| crystal | symmetry | theory | remark | magnetic moment [μB per atom] | expt. |
|---|---|---|---|---|---|
| Li3PtPb | P-6 | r2SCAN | - | 0.00 | - |
| Ti2CuSb3 | P-4m2 | PBE | - | 0.00 | - |
| Ta₃V₂Os₃ | C2 | r2SCAN | - | 0.00 | - |
| orthorhombic perovskite CdTcO₃ | - | r2SCAN | - | 0.00 | - |
| Be₂AlF₇ | I4/mmm | r2SCAN | - | 0.00 | - |
| Tl₄CdF₆ | I4/mmm | HSEsol | - | 0.00 | - |
| VB₃O₆ | P2₁/m | r2SCAN+U | the magnetic order is undecided | 0.20 | - |
| pyrite-type MnSe₂ | - | r2SCAN | - | 0.00 | MnSe2 (P-3m1): saturation moment per atom 1.3 μB (monolayer, film, approximate, MBE-grown on GaSe-seeded GaAs) |
| TbCd3 | P63/mmc | r2SCAN | 4f moments left out | 0.00 | - |
| TiCu₂ | Cmcm | r2SCAN | - | 0.00 | - |
| MnVO(PO₄) | C2/c | r2SCAN | - | 0.38 | - |
| KBe₂AlF₈ | C2/m | r2SCAN | - | 0.00 | - |
| Cs₂HfS₃ | Cmcm | r2SCANh | - | 0.00 | - |
| Cs2Ni(PO4)(OH) | Cc | r2SCAN | the magnetic order is undecided | 0.20 | - |
| BaSn2Cl6 | C2/m | optB86b-vdW | - | 0.00 | - |
| BaSiO₃ | Pbcm | r2SCAN+rVV10 | - | 0.00 | - |
| Rb2Pb2Se3 | I213 | r2SCAN+rVV10 | - | 0.00 | - |
| BeCN₂ | Pbcm | r2SCAN | - | 0.00 | - |
| Y₂CoZn | Fm3̄m | PBE | - | 0.14 | - |
| Li₃FeF₆ | P3̄1c | r2SCAN+U | - | 0.00 | - |
| Li7CuF9 | C2 | r2SCAN | the magnetic order is undecided | 0.06 | - |
| BaLa₄Bi₄Te | I4/mmm | r2SCAN | - | 0.00 | - |
| EuGa₃ | Pm3̄m | r2SCAN | - | 0.00 | - |
| CsPd₂As₂ | P4/mmm | r2SCAN | - | 0.08 | - |
| Bi2Sc2Hf3S12 | P1 | r2SCAN+rVV10 | - | 0.00 | - |
| BaTiN₂ | P4/nmm | r2SCAN+rVV10 | - | 0.00 | - |
| Gd(OH)₂Cl | P2₁/m | r2SCAN | - | 0.00 | - |
| KCuF4 | C2/m | r2SCAN | - | 0.33 | - |
| Pd3Te4 | R-3m | r2SCAN+rVV10 | - | 0.00 | - |
| NaMgF3 | Pm-3m | PBEsol | - | 0.00 | - |
| CdZnNCl | P3m1 | r2SCAN | - | 0.00 | - |
| MnMo₂O₆ | Pnnm | r2SCAN+U | - | 0.78 | - |